Within DFT (r2SCAN), NaMgScSe3 [No. 160] is found to have a density of 3.80 g/cc, an energy relative to the most stable decomposition products of 26 meV per atom and a cohesive energy Ec of 4.10 eV atom⁻¹.
AgAuAs2Te2 [No. 9] (temperature: 600, bands: hse06, carriers: holes, doping: 19) was studied in AMSET without the carriers' screening of phonons (r2SCAN's bands fitted to HSE06's, with spin-orbit coupling), where its 1/τ_POP (holes, pure crystal, 600 K) equals 15.3 per ps and its p-type Seebeck coefficient S (10¹⁹ cm⁻³, 600 K, AMSET) equals 437 μV/K.